## InRh5S8 in F-43m
PBEsol+U results
remark: signs depend on the cell's orientation
piezoelectric strain coefficient (d14): -3.4 pC/N

## CaLaFeCrO6 in Pc
r²SCAN+U and HSE06 results
remark: signs depend on the cell's orientation
piezoelectric strain coefficient (d31): 1.3 pC/N
piezoelectric strain coefficient (d32): 1.3 pC/N
piezoelectric strain coefficient (d33): -3.4 pC/N
piezoelectric strain coefficient (d35): -1.9 pC/N

## Gd(NO3)(OH)2 in P21
r²SCAN+rVV10 and HSE06 results
remark: signs depend on the cell's orientation
piezoelectric strain coefficient (d34): 6.1 pC/N
piezoelectric strain coefficient (d36): -1.4 pC/N

## CdIn2GeN4 in I-42m
DFT-r2SCAN results
remark: signs depend on the cell's orientation
piezoelectric strain coefficient (d14): -6.9 pC/N
piezoelectric strain coefficient (d36): -6.2 pC/N

## Y6ZnSi2S14 in P3
DFT-r2SCAN results
remark: signs depend on the cell's orientation
piezoelectric strain coefficient (d11): -0.4 pC/N
piezoelectric strain coefficient (d14): 1.1 pC/N
piezoelectric strain coefficient (d15): 4.9 pC/N
piezoelectric strain coefficient (d22): 0.0 pC/N
piezoelectric strain coefficient (d31): 25.4 pC/N
piezoelectric strain coefficient (d33): -65.1 pC/N

## ZnGaAlS4 in I-4
DFT-r2SCAN results
remark: signs depend on the cell's orientation
piezoelectric strain coefficient (d14): 2.8 pC/N
piezoelectric strain coefficient (d15): 0.1 pC/N
piezoelectric strain coefficient (d31): 0.0 pC/N
piezoelectric strain coefficient (d36): 3.8 pC/N

## Bi2NiAlO6 in R3
r²SCAN+U and HSE06 results
remark: signs depend on the cell's orientation
piezoelectric strain coefficient (d11): -1.8 pC/N
piezoelectric strain coefficient (d14): -2.5 pC/N
piezoelectric strain coefficient (d15): 18.8 pC/N
piezoelectric strain coefficient (d22): 3.1 pC/N
piezoelectric strain coefficient (d31): 2.4 pC/N
piezoelectric strain coefficient (d33): 10.5 pC/N

## Rb6HgSe4 in P63mc
r²SCAN+rVV10 and r²SCAN results
remark: signs depend on the cell's orientation
piezoelectric strain coefficient (d15): 3.1 pC/N
piezoelectric strain coefficient (d31): 14.9 pC/N
piezoelectric strain coefficient (d33): -42.6 pC/N

## γ-sodium aluminum dioxide
DFT-r2SCAN results
remark: signs depend on the cell's orientation
piezoelectric strain coefficient (d14): 0.6 pC/N

## LaBiCu2O2S2 in P4mm
DFT-r2SCAN results
remark: signs depend on the cell's orientation
piezoelectric strain coefficient (d15): -70.5 pC/N
piezoelectric strain coefficient (d31): -0.4 pC/N
piezoelectric strain coefficient (d33): -5.1 pC/N

## BaGe2As2 in P42mc
r²SCAN+rVV10 and r²SCAN results
remark: signs depend on the cell's orientation
piezoelectric strain coefficient (d15): -1.2 pC/N
piezoelectric strain coefficient (d31): 0.3 pC/N
piezoelectric strain coefficient (d33): 0.2 pC/N

## Ag2MgSnSe4 in I-42m
r²SCAN+rVV10 and r²SCAN results
remark: signs depend on the cell's orientation
piezoelectric strain coefficient (d14): -15.8 pC/N
piezoelectric strain coefficient (d36): -11.3 pC/N

## monoclinic Ga2S3 in Cc
DFT-r2SCAN results
remark: signs depend on the cell's orientation
piezoelectric strain coefficient (d11): 3.0 pC/N
piezoelectric strain coefficient (d12): 0.5 pC/N
piezoelectric strain coefficient (d13): -1.1 pC/N
piezoelectric strain coefficient (d15): 3.7 pC/N
piezoelectric strain coefficient (d24): 4.7 pC/N
piezoelectric strain coefficient (d26): 1.3 pC/N

## La13Gd3O24 in C2
r²SCAN and HSE06 results
remark: signs depend on the cell's orientation
piezoelectric strain coefficient (d34): -0.9 pC/N
piezoelectric strain coefficient (d36): -0.1 pC/N

## CoMnP2O7 in P1
r²SCAN+U and HSE06 results
remark: signs depend on the cell's orientation
piezoelectric strain coefficient (d31): 0.2 pC/N
piezoelectric strain coefficient (d32): 7.2 pC/N
piezoelectric strain coefficient (d33): -8.2 pC/N
piezoelectric strain coefficient (d34): 3.9 pC/N
piezoelectric strain coefficient (d35): 3.4 pC/N
piezoelectric strain coefficient (d36): 1.4 pC/N

## NiGeO2 in P1
r²SCAN+U and HSE06 results
remark: signs depend on the cell's orientation
piezoelectric strain coefficient (d11): 1.9 pC/N
piezoelectric strain coefficient (d12): 11.3 pC/N
piezoelectric strain coefficient (d13): 39.1 pC/N
piezoelectric strain coefficient (d14): -30.9 pC/N
piezoelectric strain coefficient (d15): 69.0 pC/N
piezoelectric strain coefficient (d16): -33.4 pC/N

## Cu2C5NH4SCl in Pc
DFT-r2SCAN results
remark: signs depend on the cell's orientation
piezoelectric strain coefficient (d11): 9.9 pC/N
piezoelectric strain coefficient (d12): -3.1 pC/N
piezoelectric strain coefficient (d13): -0.3 pC/N
piezoelectric strain coefficient (d15): 4.9 pC/N
piezoelectric strain coefficient (d24): 0.4 pC/N
piezoelectric strain coefficient (d26): -0.5 pC/N

## MgMnCr4Se8 in F-43m
r²SCAN and HSE06 results
remark: signs depend on the cell's orientation
piezoelectric strain coefficient (d14): -2.6 pC/N

## BaSb in P-6m2
r²SCAN+rVV10 and r²SCAN results
remark: signs depend on the cell's orientation
piezoelectric strain coefficient (d22): -3.5 pC/N

## Al11O15N in P1
DFT-r2SCAN results
remark: signs depend on the cell's orientation
piezoelectric strain coefficient (d31): -0.4 pC/N
piezoelectric strain coefficient (d32): -0.4 pC/N
piezoelectric strain coefficient (d33): 0.9 pC/N
piezoelectric strain coefficient (d34): -0.1 pC/N
piezoelectric strain coefficient (d35): 0.2 pC/N
piezoelectric strain coefficient (d36): -0.1 pC/N

## YSiF7 in P21
DFT-r2SCAN results
remark: signs depend on the cell's orientation
piezoelectric strain coefficient (d14): 1.7 pC/N
piezoelectric strain coefficient (d16): -2.2 pC/N
piezoelectric strain coefficient (d21): 2.6 pC/N
piezoelectric strain coefficient (d22): -9.0 pC/N
piezoelectric strain coefficient (d23): -0.4 pC/N
piezoelectric strain coefficient (d25): 1.5 pC/N

## Ni2ScSbO6 in R3
PBEsol+U results
remark: signs depend on the cell's orientation
piezoelectric strain coefficient (d11): -0.8 pC/N
piezoelectric strain coefficient (d14): 0.0 pC/N
piezoelectric strain coefficient (d15): 3.9 pC/N
piezoelectric strain coefficient (d22): 1.2 pC/N
piezoelectric strain coefficient (d31): 0.3 pC/N
piezoelectric strain coefficient (d33): -1.1 pC/N

## Ta2Ir2InSb in I-42d
DFT-r2SCAN results
remark: signs depend on the cell's orientation
piezoelectric strain coefficient (d14): 9.2 pC/N
piezoelectric strain coefficient (d36): 9.5 pC/N

## ScIn3S6 in R3
DFT-r2SCAN results
remark: signs depend on the cell's orientation
piezoelectric strain coefficient (d11): -1.6 pC/N
piezoelectric strain coefficient (d14): 4.1 pC/N
piezoelectric strain coefficient (d15): 1.6 pC/N
piezoelectric strain coefficient (d22): 0.6 pC/N
piezoelectric strain coefficient (d31): 1.1 pC/N
piezoelectric strain coefficient (d33): -1.4 pC/N